Task: estimate the r2SCAN result for PtNa₂O₃ [No. 70].
Answer: average QTAIM atomic volume of Na 7.4 Å3, average QTAIM atomic volume of Pt 13.2 Å3 and average QTAIM atomic volume of O 12.9 Å3

Q: What does r2SCAN give for Sn₃GaIn₂ [No. 65]?
A: The average QTAIM atomic volume of In is 25.3 Å3, the average QTAIM atomic volume of Ga is 20.3 Å3 and the average QTAIM atomic volume of Sn is 27.6 Å3.

Q: What does r2SCAN give for WSrBa₂O₆ [No. 201]?
A: The average QTAIM atomic volume of Ba is 24.1 Å3, the average QTAIM atomic volume of Sr is 15.2 Å3, the average QTAIM atomic volume of W is 8.5 Å3 and the average QTAIM atomic volume of O is 14.5 Å3.

Q: What does r2SCAN give for Ga₁₁Co₄Mg [No. 10]?
A: The average QTAIM atomic volume of Mg is 6.0 Å3, the average QTAIM atomic volume of Co is 13.8 Å3 and the average QTAIM atomic volume of Ga is 16.8 Å3.

Q: What does r2SCAN give for SrRhCuSi2 [I-4m2]?
A: The average QTAIM atomic volume of Sr is 17.0 Å3, the average QTAIM atomic volume of Rh is 20.9 Å3, the average QTAIM atomic volume of Cu is 14.6 Å3 and the average QTAIM atomic volume of Si is 17.8 Å3.

Task: estimate the r2SCAN result for Au₄Cs₅I [No. 123].
Answer: average QTAIM atomic volume of Cs 37.0 Å3, average QTAIM atomic volume of Au 43.6 Å3 and average QTAIM atomic volume of I 51.8 Å3

Task: estimate the r2SCAN result for Zr3Rh2In3 [P-62m].
Answer: average QTAIM atomic volume of Zr 14.8 Å3, average QTAIM atomic volume of Rh 22.3 Å3 and average QTAIM atomic volume of In 23.7 Å3

Q: What does r2SCAN give for ZrNi5Si [P4/mmm]?
A: The average QTAIM atomic volume of Zr is 12.1 Å3, the average QTAIM atomic volume of Ni is 13.0 Å3 and the average QTAIM atomic volume of Si is 10.9 Å3.

Task: estimate the r2SCAN result for FeY₂ [No. 12].
Answer: average QTAIM atomic volume of Y 23.6 Å3 and average QTAIM atomic volume of Fe 30.7 Å3

Task: estimate the r2SCAN+rVV10 result for ZrCs₂Br₅Cl [No. 107].
Answer: average QTAIM atomic volume of Cs 37.2 Å3, average QTAIM atomic volume of Zr 12.4 Å3, average QTAIM atomic volume of Br 37.5 Å3 and average QTAIM atomic volume of Cl 33.2 Å3

Q: What does r2SCAN give for Ga₃ZnIr₄Ca₂ [No. 115]?
A: The average QTAIM atomic volume of Ca is 13.2 Å3, the average QTAIM atomic volume of Ir is 24.8 Å3, the average QTAIM atomic volume of Zn is 13.5 Å3 and the average QTAIM atomic volume of Ga is 13.8 Å3.

Q: What does r2SCAN give for Ag2SeS [Cm]?
A: The average QTAIM atomic volume of Ag is 18.5 Å3, the average QTAIM atomic volume of Se is 24.2 Å3 and the average QTAIM atomic volume of S is 21.7 Å3.

Q: What does r2SCAN give for Sc₄CaO₆ [No. 63]?
A: The average QTAIM atomic volume of Ca is 11.3 Å3, the average QTAIM atomic volume of Sc is 9.1 Å3 and the average QTAIM atomic volume of O is 13.4 Å3.

Task: estimate the r2SCAN result for PaScMg₂S₆ [No. 146].
Answer: average QTAIM atomic volume of Mg 5.9 Å3, average QTAIM atomic volume of Sc 10.3 Å3, average QTAIM atomic volume of Pa 18.6 Å3 and average QTAIM atomic volume of S 29.9 Å3

Task: estimate the r2SCAN result for Zr₂Hf₃YN₆ [No. 12].
Answer: average QTAIM atomic volume of Y 12.2 Å3, average QTAIM atomic volume of Hf 10.9 Å3, average QTAIM atomic volume of Zr 12.4 Å3 and average QTAIM atomic volume of N 12.8 Å3

Task: estimate the r2SCAN+rVV10 result for C2H24Co2N22O8 [P-1].
Answer: average QTAIM atomic volume of Co 7.6 Å3, average QTAIM atomic volume of C 5.8 Å3, average QTAIM atomic volume of O 15.0 Å3, average QTAIM atomic volume of N 12.0 Å3 and average QTAIM atomic volume of H 3.0 Å3

Task: estimate the r2SCAN result for Zn₅Rh₂Ba₅ [No. 12].
Answer: average QTAIM atomic volume of Ba 31.1 Å3, average QTAIM atomic volume of Rh 29.0 Å3 and average QTAIM atomic volume of Zn 31.5 Å3

Task: estimate the r2SCAN+rVV10 result for Nb₆PbCs₂Cl₁₈ [No. 148].
Answer: average QTAIM atomic volume of Cs 35.2 Å3, average QTAIM atomic volume of Pb 24.0 Å3, average QTAIM atomic volume of Nb 13.8 Å3 and average QTAIM atomic volume of Cl 27.6 Å3

Q: What does r2SCAN give for Zn₂Pt₃Ti [No. 123]?
A: The average QTAIM atomic volume of Ti is 9.5 Å3, the average QTAIM atomic volume of Pt is 19.1 Å3 and the average QTAIM atomic volume of Zn is 10.3 Å3.

Task: estimate the r2SCAN result for In₂Cu₉Mg [No. 166].
Answer: average QTAIM atomic volume of Mg 6.6 Å3, average QTAIM atomic volume of Cu 14.0 Å3 and average QTAIM atomic volume of In 18.4 Å3

Task: estimate the r2SCAN result for Y3Al2Sn4 [C2/m].
Answer: average QTAIM atomic volume of Y 17.4 Å3, average QTAIM atomic volume of Al 16.5 Å3 and average QTAIM atomic volume of Sn 36.1 Å3

Q: What does r2SCAN give for Y3MnAlS7 [P63]?
A: The average QTAIM atomic volume of Y is 14.6 Å3, the average QTAIM atomic volume of Mn is 10.7 Å3, the average QTAIM atomic volume of Al is 4.9 Å3 and the average QTAIM atomic volume of S is 27.2 Å3.

Task: estimate the r2SCAN result for AlScTeO₆ [No. 163].
Answer: average QTAIM atomic volume of Sc 8.7 Å3, average QTAIM atomic volume of Al 3.1 Å3, average QTAIM atomic volume of Te 8.2 Å3 and average QTAIM atomic volume of O 12.9 Å3

Task: estimate the r2SCAN result for Ti₂Te₃ [No. 12].
Answer: average QTAIM atomic volume of Ti 11.8 Å3 and average QTAIM atomic volume of Te 34.9 Å3